DFT results

When LaY3Zr4O14 (R-3m, #166) is calculated with PBE, the effective mass of electrons is 0.76 m_0.
We ran r2SCAN on ordered GeS0.25Se0.25Te0.5 (Pm, #6) (remark: doubtful: the gap is so narrow that the bands may be inverted) and found that its effective mass of electrons is 0.18 m_0.